Calculated properties

Compound & Symmetry & Method & Result \\
\hline
Cs2KGa9 & I-4m2 & r²SCAN & mean Cs Bader volume 33.8 Å^3; mean K Bader volume 21.7 Å^3; mean Ga Bader volume 23.7 Å^3 \\
La2MgPt2 & P4/mbm & r²SCAN & mean La Bader volume 22.3 Å^3; mean Mg Bader volume 14.7 Å^3; mean Pt Bader volume 32.4 Å^3 \\
AgAuS2 & P21/c & r²SCAN & mean Ag Bader volume 20.4 Å^3; mean Au Bader volume 20.5 Å^3; mean S Bader volume 21.0 Å^3 \\
Fe2Rh4ZnGa & P4/mmm & r²SCAN & mean Fe Bader volume 10.1 Å^3; mean Rh Bader volume 16.2 Å^3; mean Zn Bader volume 10.5 Å^3; mean Ga Bader volume 10.9 Å^3 \\
TlInF4 & C2/c & r²SCAN & mean Tl Bader volume 28.7 Å^3; mean In Bader volume 11.2 Å^3; mean F Bader volume 15.2 Å^3 \\
VMoP2 & P-3m1 & r²SCAN & mean V Bader volume 9.3 Å^3; mean Mo Bader volume 13.3 Å^3; mean P Bader volume 16.3 Å^3 \\
Ta4Nb3Cr & P4/mmm & r²SCAN & mean Ta Bader volume 18.2 Å^3; mean Nb Bader volume 17.0 Å^3; mean Cr Bader volume 14.2 Å^3 \\
UNb3O10 & Fddd & r2SCAN+U & mean U Bader volume 16.4 Å^3; mean Nb Bader volume 9.0 Å^3; mean O Bader volume 14.7 Å^3 \\
CoCu & P3m1 & r²SCAN & mean Co Bader volume 10.9 Å^3; mean Cu Bader volume 11.3 Å^3 \\
YNbPd2Sn2 & Pmn21 & r²SCAN & mean Y Bader volume 15.7 Å^3; mean Nb Bader volume 16.8 Å^3; mean Pd Bader volume 23.1 Å^3; mean Sn Bader volume 26.0 Å^3 \\
MgSi23 & Pm-3n & r²SCAN & mean Mg Bader volume 11.0 Å^3; mean Si Bader volume 21.7 Å^3 \\
ZrTaMo2 & Imm2 & r²SCAN & mean Zr Bader volume 14.1 Å^3; mean Ta Bader volume 17.9 Å^3; mean Mo Bader volume 19.2 Å^3 \\
Ho4OsBr4 & C2/c & r2SCAN+rVV10 & mean Ho Bader volume 17.9 Å^3; mean Os Bader volume 34.0 Å^3; mean Br Bader volume 34.0 Å^3 \\
CuPdTe2 & C2/m & r²SCAN & mean Cu Bader volume 13.3 Å^3; mean Pd Bader volume 18.8 Å^3; mean Te Bader volume 29.3 Å^3 \\
AgCrP2S6 & P2/c & r2SCAN+rVV10 & mean Ag Bader volume 18.2 Å^3; mean Cr Bader volume 9.8 Å^3; mean P Bader volume 10.6 Å^3; mean S Bader volume 25.6 Å^3 \\
C4H10Sb & P-1 & r2SCAN+rVV10 & mean C Bader volume 10.4 Å^3; mean Sb Bader volume 30.8 Å^3; mean H Bader volume 7.1 Å^3 \\
MoRh2Cu & Pmmn & r²SCAN & mean Mo Bader volume 12.9 Å^3; mean Rh Bader volume 15.3 Å^3; mean Cu Bader volume 10.9 Å^3 \\
BaUTe4 & C2/m & r2SCAN+rVV10 & mean Ba Bader volume 27.9 Å^3; mean U Bader volume 22.6 Å^3; mean Te Bader volume 39.2 Å^3 \\
K2NbBr6 & P21/c & r2SCAN+rVV10 & mean K Bader volume 21.7 Å^3; mean Nb Bader volume 13.3 Å^3; mean Br Bader volume 37.4 Å^3 \\
Sr2Ni2Sn2N & C2/m & r²SCAN & mean Sr Bader volume 19.6 Å^3; mean Ni Bader volume 18.0 Å^3; mean Sn Bader volume 30.9 Å^3; mean N Bader volume 14.6 Å^3 \\
YIrP & I41md & r²SCAN & mean Y Bader volume 14.3 Å^3; mean Ir Bader volume 23.2 Å^3; mean P Bader volume 18.4 Å^3 \\
CdReO4Cl & C2/m & r²SCAN & mean Cd Bader volume 15.3 Å^3; mean Re Bader volume 12.3 Å^3; mean O Bader volume 18.1 Å^3; mean Cl Bader volume 34.1 Å^3 \\
C5H5O2N3 & P21/m & r2SCAN+rVV10 & mean C Bader volume 8.2 Å^3; mean H Bader volume 5.5 Å^3; mean O Bader volume 17.9 Å^3; mean N Bader volume 11.0 Å^3 \\
C7H5FO2 & P21/c & r2SCAN+rVV10 & mean C Bader volume 9.5 Å^3; mean H Bader volume 5.2 Å^3; mean O Bader volume 16.6 Å^3; mean F Bader volume 17.0 Å^3 \\
Ti4VMn5 & P4/mmm & r²SCAN & mean Ti Bader volume 10.5 Å^3; mean V Bader volume 11.7 Å^3; mean Mn Bader volume 16.6 Å^3 \\
RbYVCl6 & P-31c & r2SCAN+U+rVV10 & mean Rb Bader volume 28.6 Å^3; mean Y Bader volume 13.9 Å^3; mean V Bader volume 11.4 Å^3; mean Cl Bader volume 33.2 Å^3 \\
PbTeO3 & P41 & r²SCAN & mean Pb Bader volume 22.4 Å^3; mean Te Bader volume 19.1 Å^3; mean O Bader volume 14.9 Å^3 \\
Rb2CaPbCl6 & P21/c & r2SCAN+rVV10 & mean Rb Bader volume 28.4 Å^3; mean Ca Bader volume 13.0 Å^3; mean Pb Bader volume 23.6 Å^3; mean Cl Bader volume 35.6 Å^3 \\
MgPt7 & Fm-3m & r²SCAN & mean Mg Bader volume 4.9 Å^3; mean Pt Bader volume 16.7 Å^3 \\
Ca5Ag2Ge & I4/mcm & r²SCAN & mean Ca Bader volume 17.3 Å^3; mean Ag Bader volume 42.7 Å^3; mean Ge Bader volume 56.7 Å^3 \\
Ba2SiSe4 & Ama2 & r2SCAN+rVV10 & mean Ba Bader volume 28.5 Å^3; mean Si Bader volume 8.4 Å^3; mean Se Bader volume 38.7 Å^3 \\
C8H20N2O10 & P21/c & r2SCAN+rVV10 & mean C Bader volume 6.9 Å^3; mean H Bader volume 4.2 Å^3; mean O Bader volume 16.5 Å^3; mean N Bader volume 12.3 Å^3 \\